gas-phase dissociation SnEt2 → SnEt + C2H5
functional: PBE0-D3(BJ)//ωB97X-D3(BJ)
remark: not checked against measurements
bond cleavage energy at 0 K: 2.07 eV

hydrogenated amorphous silicon nitride (SiN:H) with 20% H (modelled as Si44N62H26), reaction Si-N + NH3 → Si-NH2 + H-N of one molecule with one Si-N bond, mean over 3 typical bonds
functional: r2SCAN+rVV10
remark: this method missed its lab check on reaction energies; the glass is a bond-switching model; at some sites the attacked bond doesn't fully break
reaction energy ΔE referenced to the isolated molecule and the bare glass, negative if favorable: 2.38 eV

SiH₃I on Si-terminated CoSi₂(111)
functional: r2SCAN+rVV10//rev-vdW-DF2
remark: the same calculation in rev-vdW-DF2 missed its lab check on binding energies
Gibbs free energy change on adsorption (harmonic) at 200 °C and 10 Pa: 0.76 eV
Gibbs free energy change on adsorption (harmonic) at 300 °C and 10 Pa: 0.98 eV
Gibbs free energy change on adsorption (harmonic) at 400 °C and 10 Pa: 1.20 eV

bond scission in a free MnI(CO)₂ molecule to form MnI(CO) and CO
functional: PBE0-D3(BJ)//ωB97X-D3(BJ)
remark: not checked against measurements
bond cleavage energy at 0 K: 0.77 eV

gas-phase reaction SiH3F → SiHF + H2
functional: CCSD(T)//PBE0-D3(BJ)
remark: not checked against measurements
enthalpy of reaction at 298 K: 202.5 kJ mol⁻¹

cubic trimolybdenum silicide (Pm-3n, #223), off-center Cl on the Mo site
functional: r2SCAN + defect scattering theory
remark: not checked against measurements
dρ_0/dc (c → 0): 18.5 μΩ cm per at.%

one In atom adsorbed on Si(111) with each topmost Si atom capped by a single H
functional: transition-state theory on PBEsol with r2SCAN+rVV10's prefactor
remark: the same calculation in r2SCAN+rVV10 missed its lab check on barriers; a lower site between the capping atoms may have been missed; only a scale, as the barrier is under 3 kT
hopping rate per path in the easiest direction at 250 °C: 7.3e+10 s⁻¹
hopping rate per path in the easiest direction at 400 °C: 1.3e+11 s⁻¹

aqueous reaction Si(NH₂)₂(OH)-NHSiH₃ + F⁻ (Si–N cleavage, SiN_x cluster model), 3 further explicit waters, etchant at 1 mol/L, associative path
functional: r2SCAN-D4/SMD//B3LYP-D4
remark: this method missed its lab check; ωB97M-V's Si-N barriers are far below those from measured etch rates
Gibbs free energy of activation ΔG‡ at 25 °C for the greatest climb from the reactants or any previously reached minimum: 57.9 kJ mol⁻¹
log10 of the Eyring rate constant per bond (s⁻¹) at 25 °C and 1 M etchant: 2.7

vitreous Y₂O₃, reaction Y-O + HF → Y-F + H-O of one molecule with one Y-O bond, mean over 3 typical bonds
functional: r2SCAN on r2SCAN+rVV10 geometries
remark: the same calculation in r2SCAN+rVV10 missed its lab check on reaction energies; a learned potential made the glass; the search is unsure in glasses with a metal; at some sites the attacked bond doesn't fully break
reaction energy ΔE referenced to the isolated molecule and the bare glass, negative if favorable: -0.93 eV

one fluorine atom replacing silicon 2.1 Å into CsCl-type RuSi from the (110) facet terminated by ruthenium and silicon
functional: rev-vdW-DF2
z(F) − z(top atoms of clean surface): -1.77 Å
displacement Δr of F from its nominal lattice site: 0.34 Å
nearest F–Ru separation: 2.10 Å
atoms-in-molecules (AIM) charge of fluorine: -0.66 e
largest host-lattice atomic displacement u_max: 0.13 Å

Mo single atom on defective free-standing 1H-WS₂ monolayer with a four-atom vacancy (1 W + 3 neighbouring S) cut from the upper side
functional: r2SCAN+rVV10
remark: not checked against measurements; the top is a crossing of two electronic states; assumes that the spin changes freely; leaving the opening costs more
penetration barrier from above, relative to the landing site: 0.15 eV
penetration barrier from below, relative to the landing site: 0.85 eV
through-plane migration barrier across the sheet from the deepest site: 0.86 eV

reaction TiF₄(AsH₃)(g) → TiF₃(AsH₃)(g) + F(g)
functional: ωB97M-V//ωB97X-D3(BJ)
remark: not checked against measurements
bond cleavage energy at 0 K: 5.39 eV

an O vacancy near the interface of SiO2 on the polar faces of GaN, 0.7 Å into the amorphous SiO2 from interface 1, the Ga face, (0001), of GaN against SiO2
functional: HISS
remark: one site in one model; shallow levels aren't counted
preferred charge state in the p-type limit (Fermi level at the GaN VBM): 2 e
charge state with the lowest formation energy for EF at the CBM of GaN: -1 e

amorphous SiO₂ with one OH group per six Si atoms (Si₃₆O₇₅H₆ model), one CH4 molecule, at one cell's lowest site, centred 3.3 Å from the nearest atom of the undisturbed glass, closest contact H to O 2.73 Å
functional: rev-vdW-DF2 on r2SCAN+rVV10 geometries
remark: not checked against measurements; the glass is a bond-switching model
incorporation energy relative to the isolated gas species (negative if bound): -0.35 eV

baddeleyite (zirconia), Cl substituting for O (ClO), charge 0, spin 1/2, on the O site with 3 Zr at a mean 2.09 Å, about C1 symmetry, nucleus: Zr with 7 O at 2.06 to 2.28 Å, 3.12 Å from the atom with the most spin
functional: PBEsol on HSE06 geometries
remark: not checked against measurements
⁹¹Zr nuclear quadrupole coupling constant (NQCC): -8.65 MHz

SiH2(CH3)2 adsorbed on Cu(111)
functional: optB88-vdW//rev-vdW-DF2
remark: the same calculation in rev-vdW-DF2 missed its lab check
surface binding energy of the adsorbate, Eb (negative if bound): -0.42 eV
formation energy taking CH₄(g), SiH₄(g) and H₂(g) as reference states: 0.05 eV

R3m InGaZnO₄ with 11.1% of the Ga atoms replaced by Hf (1.4×10²¹ cm⁻³), crystal with Ga and Zn in separate layers, periodic array of neutral dopants, at the undoped r2SCAN lattice, no spin-orbit coupling
functional: TASK on r2SCAN geometries
remark: the same calculation in HSE06 missed its lab check
m*_opt ∥ c (undoped host, rigid bands, same n): 0.557 mₑ
optical effective mass normal to c of the undoped host at the same electron density in the rigid-band approximation: 0.444 mₑ

aqueous cleavage of the Si-O bond of Si(OSiH3)2(SiH3)-OSiH3 (a cluster model of silicon's native oxide) by water, 3 further explicit waters, in pure water, associative path
functional: PBE0-D3(BJ)/SMD//B3LYP-D4
remark: this method missed its lab check
complexation free energy at 25 °C (reactant complex minus separated reactants): 26.7 kJ mol⁻¹
ΔG‡(TS1) relative to separated reactants (Si–O formation + 2 H transfers, 25 °C): 91.2 kJ mol⁻¹
free energy of the adduct intermediate relative to the isolated reactants at 25 °C: 79.1 kJ mol⁻¹
relative Gibbs energy of the post-reaction complex (25 °C, separated reactants as zero): 29.4 kJ mol⁻¹

gas-phase dissociative electron attachment e⁻ + iPrCpH → iPrCp⁻ + H, parent molecule: 1-isopropylcyclopentadiene
functional: CCSD(T)//ωB97X-D3(BJ)
remark: not checked against measurements
Eth (thermochemical, 0 K): 1.69 eV

α-Al2O3 (R-3c), interstitial Ru, net spin 1 μB at charge +1 and 2 μB at charge 0
functional: HISS
remark: the spin is unsure; such barriers missed their lab check, and real ones can be far lower
classical thermal barrier for electron capture from the 1D configuration-coordinate model, starting charge state +1: 0.07 eV
Marcus electron-capture barrier, q = +1: 0.08 eV

wz-GaN:Ca,Hf with 8.33% Ca and 8.33% Hf as percentages of all cation sites, stress-free, one quasi-random Ga40Ca4Hf4N48 cell
functional: r2SCAN+rVV10
remark: not checked against measurements
cell parameter a: 3.262 Å
cell parameter c: 5.223 Å

otherwise H-terminated 4H-SiC(000-1) with bilayer steps, reaction CH3* + H* → CH2* + H2(g) (elimination from an adsorbed fragment; the group's H leaves with the other site's H, and its C atom bonds to that site) at an atom of a step's edge and a top atom bonded to it (Si-CH3 and C-H), 2.62 nm² cell
functional: transition-state theory on r2SCAN+rVV10
remark: not checked against measurements
common logarithm of the reaction rate constant over the barrier (s⁻¹) at T = 1100 °C: -0.9
common logarithm of the reaction rate constant over the barrier (s⁻¹) at T = 1350 °C: 1.6
common logarithm of the reaction rate constant over the barrier (s⁻¹) at T = 1600 °C: 3.4

amorphous multicomponent oxide with In, Ga and Zn cations in a mole ratio of 2:1:1, Ga atom (neighbours O at 1.87, 1.92, 1.96 and 2.07 Å; nearest metal Zn at 2.94 Å; 1.86 Å from the defect) with the most spin in its sphere at an O vacancy (charge +1; the missing O was bonded to 1 In, 2 Ga and 1 Zn; nearest metals Ga at 1.8 Å, Ga at 1.9 Å, In at 2.2 Å, Zn at 2.2 Å and In at 3.7 Å)
functional: LAK on r2SCAN geometries
remark: a learned potential made the glass; this form is never the stable one in HSE06
site-projected s spin magnetisation (PAW sphere): 0.031 electrons
p-projected spin density integrated over the atomic PAW sphere: 0.046 electrons
spin-up minus spin-down d occupation in the atom's PAW sphere: 0.011 electrons

O-adatom-covered C49-TiSi₂(021) (Si-terminated, axes a < c < b), 1.36 nm² cell
functional: RPBE//rev-vdW-DF2
remark: not checked against measurements; the surface itself rearranges; lies above a mixture of thinner and denser layers in rev-vdW-DF2
adsorbate formation energy averaged over the layer, 9.6 nm⁻², with the chemical potential set by O₂(g): -3.13 eV
adsorbate formation energy averaged over the layer, 11.1 nm⁻², with the chemical potential set by O₂(g): -3.16 eV